Computed values

* Cu0.5Ag0.5GaSe2 (I-42d), random solid solution: r²SCAN formation enthalpy -0.55 eV/atom
* Ge2TeSe (Pm): r2SCAN+rVV10 Ge–Se nearest-neighbor distance 2.59 Å, Ge–Te nearest-neighbor distance 2.81 Å
* Co2FeAl (Fm-3m), dilute Ru solute: r²SCAN (remark: it replaces Co) solution energy at the solubility limit 0.45 eV, volume difference relative to the pure host 4.3 Å³ per solute atom, magnetic moment m of the solute 0.2 μ_B
* ThCr2Si2-type LaPd2As2, (101) facet, outermost layer As, subsurface Pd: r²SCAN perpendicular relaxation of the outermost arsenic atoms away from the slab's central plane -0.06 Å